M-phase (P21/c) HfO2 (-101) film with 8 layers of metal ions and vacuum on both sides, after adsorption of 1 HF per 35 Å² on each of the two surfaces by one-shot HSE06 on r2SCAN+rVV10 orbitals and geometries (remark: this method missed its lab check; sensitive to the arrangement of H; the k-mesh can miss a band edge) => ionisation energy (from the bulk band edge, mean of both faces) 8.41 eV
tetragonal P42/nmc HfO2 co-doped with Y on 6.25% of cation sites and F on 3.12% of anion sites, stress-free, Hf30Y2O62F2 SQS supercell, one configuration by r2SCAN+rVV10 (remark: not checked against measurements; the tetragonal cell is distorted, and is tetragonal only on average; the atoms moved further after the cell was relaxed, which leaves some stress) => shortest edge of the pseudocubic cell 5.075 Å, middle edge of the pseudocubic cell 5.081 Å, longest edge of the pseudocubic cell 5.183 Å
Ge-Ge bond oxidation by aqueous peracetic acid (Ge cluster model Ge(GeH3)3-GeH3), oxidation in a single elementary step, 1 molar etchant, 3 more waters included explicitly by r2SCAN-D4/SMD//B3LYP-D4 (remark: this method missed its lab check) => Gibbs energy of the reactant complex relative to the separated reactants (25 °C) 27.6 kJ/mol, Gibbs energy of the transition state relative to the separated reactants (2 Ge-O bonds form, Ge-Ge breaks and O-O breaks, 25 °C) 94.1 kJ/mol, Gibbs energy of the product complex relative to the separated reactants (25 °C) -308.6 kJ/mol
amorphous SiO2 film surface with an areal OH density of 4.1/nm², acetylacetone (enol) adsorbed, 1.45 nm² supercell, gas pressure 10 Pa by transition-state theory on optB88-vdW//r2SCAN+rVV10 (remark: not checked against measurements; one patch of a glass that a learned potential made; the slab has a lower form) => log10 of the equilibrium fractional coverage by the intact molecule, ignoring reactions (250 °C) -1.9
polar orthorhombic (Pca21) HfO2 with Ca on 3.12% of the cation sites and compensating vacancies on 1.56% of the O sites, uniform switching with polar-spacer interchange, (001) film, ε_biax = +1%, one quasirandom Hf31CaO63 cell by LDA (remark: the same calculation in r2SCAN+rVV10 missed its lab check; real films switch at far lower fields) => intrinsic coercive field from the path's steepest slope (forward) 26.0 MV/cm, intrinsic coercive field from the path's steepest slope (backward) 17.4 MV/cm
reaction N2H4* + O* → NH2NH* + OH* on Ru(0001) precovered with 9.8 O per nm², surface cell area 1.02 nm² by rev-vdW-DF2 (remark: not checked against measurements) => reaction energy (each species adsorbed separately) -0.18 eV
the gas-phase dissociation CS2 → CS + S by r2SCAN-D4//ωB97X-D3(BJ) (remark: not checked against measurements) => bond dissociation energy at 0 K 5.08 eV
borosilicate glass (Si30B8O72 model, Si:B = 15:4), reaction Si-O + HF → Si-F + H-O of one molecule with one Si-O bond, TS for attack on Si with 4 O ligands, at one bond of length 1.63 Å selected for a low transition state, leaving O attached to 2 Si at 133° relative to the bond by r2SCAN+rVV10 (remark: the glass is a bond-switching model) => imaginary wavenumber with the rest of the glass held still 445 cm-1, distance from the attacked Si to the leaving O 1.79 Å, distance from the attacked Si to the molecule's F 1.97 Å, distance from the molecule's F to the transferred H 1.26 Å, distance from the leaving O to the transferred H 1.12 Å
clean Mo(110) vs. amorphous SiO2 with 4.1 OH/nm², initial uptake of MoCl5 after the inhibitor benzenethiol (100 Pa; a full layer wherever it stays), precursor supplied at 10 Pa by transition-state theory on r2SCAN+rVV10 (no better than guessing on published processes) (remark: this method missed its lab check on sticking probabilities; first steps on ideal surfaces, not a film's selectivity; one patch of a glass that a learned potential made; the slab has a lower form; this approach missed its lab check on selectivity; uptake on Mo(110) may be too high; uptake on SiO2 may be too low) => log10 of the uptake rate on Mo(110) over that on SiO2 (250 °C) 1.0, log10 of the uptake rate on Mo(110) over that on SiO2 (400 °C) 1.8, log10 of the uptake rate on Mo(110) over that on SiO2 (550 °C) 2.2
gas-phase formation of IrF5I and SiH2FI from IrF6 and SiH2I2 via ligand exchange by ωB97X-D3(BJ) => reaction entropy at 298 K and 1 bar 35.5 J/(mol K), zero-point contribution to the reaction enthalpy -2.1 kJ/mol
zinc incorporated at one Si lattice site 3.1 Å beneath the Si-terminated (111) surface of TiSi2 (C54), unit cell with a < b < c by rev-vdW-DF2 (remark: the clean surface is partly reconstructed) => height of Zn above the clean surface's top atoms -3.10 Å, displacement of Zn from the lattice site 0.04 Å, distance from Zn to the nearest Si 2.56 Å, distance from Zn to the nearest Ti 2.64 Å, Bader charge of Zn -0.20 e, largest displacement of a host atom 0.12 Å
amorphous In-Ga-Zn oxide (In:Ga:Zn = 1:3:2), O atom (neighbours Ga at 1.86 Å (which has 3 O), Ga at 1.88 Å (4 O), In at 2.23 Å (5 O); 3.09 Å from the defect) at an O vacancy (charge +1; the missing O was bonded to 1 In, 1 Ga and 1 Zn; nearest metals Ga at 1.7 Å, Zn at 2.0 Å, In at 2.5 Å, Ga at 3.1 Å and In at 3.4 Å) by r²SCAN (remark: a learned potential made the glass; this form is never the stable one in HSE06) => net s spin on the atom (in its PAW sphere) 0.006 electrons, net p spin on the atom (in its PAW sphere) 0.073 electrons
gas-phase dissociative ionization e⁻ + SiCpMe2 → SiCpMe + CH3⁺ + 2 e⁻ by CCSD(T)//ωB97X-D3(BJ) (remark: not checked against measurements) => thermochemical threshold energy at 0 K 11.95 eV
a-InGaZnO (In:Ga:Zn = 2:1:1), O atom (bonded to 2 In and 1 Ga; 3.41 Å from the defect) at interstitial H (charge -1; as a hydroxyl; nearest metals Zn at 2.3 Å, In at 2.6 Å, In at 2.7 Å, In at 3.0 Å and In at 3.0 Å) by r²SCAN (remark: not checked against measurements; a learned potential made the glass; it may ionize in a larger cell; metals trap two of the electrons, and in HSE06 such forms are almost never as stable as charge +1; without the cell's charged background, about 0.2 eV higher per unit of positive charge; with the core hole its sign may differ) => initial-state O 1s binding-energy shift (relative to its element's mean in the defect-free film) 0.05 eV, initial-state O 1s binding-energy shift (relative to the same atom without the defect) 0.23 eV
nitrogen-doped HfO2, monoclinic P21/c polymorph, 3.12% anion-site substitution, 1.56% of O sites vacant as compensation, Hf32O61N2 supercell, zero stress by r2SCAN+rVV10 => mean Bader charge of Hf 2.71 e, mean Bader charge of N -1.76 e, mean Bader charge of O -1.36 e
zinc-blende InP (F-43m), Sn on In's site, charge +1, no free-carrier scattering, 1e20 defects/cm³ by HSE06 (partly with r2SCAN force constants) + T-matrix and Boltzmann transport (remark: the same calculation in r2SCAN missed its lab check on dopants that give free carriers) => mean phonon-defect scattering rate from the mass change alone (0.5 THz) 5.4e-05 ns⁻¹, mean phonon-defect scattering rate from the mass change alone (1 THz) 0.0012 ns⁻¹, mean phonon-defect scattering rate from the mass change alone (1.5 THz) 0.013 ns⁻¹, mean phonon-defect scattering rate from the mass change alone (2 THz) 0.12 ns⁻¹, mean phonon-defect scattering rate from the mass change alone (3 THz) 0.14 ns⁻¹
ordered Hf0.5Zr0.5O2 (Pc), vacancy-vacancy pair (Va_O–Va_O), polar orthorhombic phase, Hf and Zr in alternate (001) planes, charge +1, spin 1/2, on the O site with 1 Hf and 2 Zr at a mean 2.11 Å and the O site with 2 Hf and 2 Zr at a mean 2.19 Å, about C1 symmetry, nucleus: Hf with 7 O at 2.04 to 2.26 Å, 6.5 Å from the atom with the most spin by r2SCAN on HSE06 geometries => net spin on the atom (in its Voronoi cell) 0.004 electrons
Mo(CO)6 adsorbed on the clean Ir(111) surface, molecularly adsorbed at 0.98 per nm² by rev-vdW-DF2 (remark: the same calculation in r2SCAN+rVV10 missed its lab check; at best metastable, as a reacted form is lower in r2SCAN+rVV10) => adsorption energy (negative if bound) -2.78 eV
fluorinated anatase TiO2(101) with an F coverage of 10.3 nm⁻², ligand transfer F* + SiCl2(CH3)2 → Cl* + SiFCl(CH3)2, which hands Cl to a top Ti atom (originally bonded to 4 O and 2 F), 1.16 nm² surface cell by transition-state theory on RPBE//r2SCAN+rVV10 (remark: r2SCAN+rVV10 missed its lab check on barriers) => log10 of the rate of crossing the barrier in s⁻¹ (from the gas at 1 Torr, per free site, 150 °C) -24.4, log10 of the rate of crossing the barrier in s⁻¹ (from the gas at 1 Torr, per free site, 250 °C) -19.7, log10 of the rate of crossing the barrier in s⁻¹ (from the gas at 1 Torr, per free site, 350 °C) -16.4
(10-14) surface of NiCl2, reaction Ni* + 2 Cl* + 2 C2H6(g) → Ni vacancy + Ni(C2H5)2(g) + 2 HCl(g) at a top Ni atom (originally bonded to 5 Cl), 1.44 nm² surface cell by ωB97M-V//r2SCAN+rVV10 (remark: r2SCAN+rVV10 missed its lab check on which materials etch) => overall reaction energy per atom removed 6.85 eV
Si(110), with one H on each top Si atom, band of the rock of CH3 bonded to Si (mixed with the antisymmetric Si-C stretch of CH3 bonded to Si; the 3rd highest in wavenumber of 3 such; 2 modes per cell) at the reacting site after the step Si-H* + SiMe3(NMe2) → Si-SiMe3* + HNMe2, 1.3 nm² cell by r2SCAN+rVV10 (remark: not checked against measurements; this method's intensities are noisy on Si and Ge, and weak ones by twofold or more; the product may have lower forms) => infrared intensity (per cell, field normal to the surface) 0.3 km/mol
bare α-Al2O3(0001), ordered monolayer of the phosphonic acid C6H6F9O3P (R-PO(OH)2 → RPO3H* + H*, R = 1H,1H,2H,2H-perfluorohexyl, H* on a surface anion), 2.04 molecules per nm², 2 per cell by rev-vdW-DF2 (remark: not checked against measurements; protons moved, so the layer isn't quite the equation's product; includes a rearrangement of the surface) => reaction energy per molecule (from the uncoated surface and the gas, negative if favourable) -4.54 eV, reaction energy per area (from the uncoated surface and the gas, negative if favourable) -9.3 eV/nm²
dissociation of adsorbed Mo(CO)3 into adsorbed Mo(CO)2 and CO on Si-terminated hexagonal MoSi2(10-11) by optB88-vdW//rev-vdW-DF2 (remark: this method puts whole depositions too far uphill; the surface itself rearranges) => reaction energy (each species adsorbed separately) 0.50 eV
cyclo[CCHCHCHCHCH] adsorbed on Al-terminated γ-TiAl(110) by r2SCAN+rVV10//rev-vdW-DF2 (remark: the same calculation in rev-vdW-DF2 missed its lab check; the slab's lower magnetic state isn't used) => formation energy (against CH4(g) and H2(g)) 7.60 eV